Simulation summary

1. Mg2Mn5Se2Te5 (R3m): HSE06 hybrid DFT (remark: not the ground state) largest spin moment on one atom 4.686 μB
2. NaTbO2 (I4_1/amd), biaxially strained by -0.5% in the (001) plane: HSE06 hybrid DFT largest spin moment on one atom 5.882 μB
3. RuAg3 (P-6m2), lattice fixed to that of RuRh3: BEEF-vdW (remark: doubtful) largest spin moment on one atom 0.705 μB
4. Mg2Ru2O8ClF (Cm): HSE06 hybrid DFT (remark: doubtful: it relaxed to a cell whose proportions differ from the given one's by over 8%) largest spin moment on one atom 0.433 μB, energy of mixing from MgRuO4F and MgRuO4Cl in the C2/m structure 5.147 meV/atom
5. Rb4RhO4 (C2/m): PBEsol+SOC largest spin moment on one atom 1.525 μB, largest orbital moment on one atom, in size 0.086 μB
6. GdCuOSe (P4/nmm), +1.5% strain applied along the [100] axis: r2SCAN meta-GGA largest spin moment on one atom 6.911 μB, energy relative to the unstrained cell 1.740 meV/atom, uniaxial stress, positive in tension 2.222 GPa
7. NiPtF6 (R-3): optPBE-vdW largest spin moment on one atom 1.629 μB
8. TlMnF6 (R-3): r2SCAN meta-GGA (remark: doubtful: two programs disagree under PBEsol) largest spin moment on one atom 3.412 μB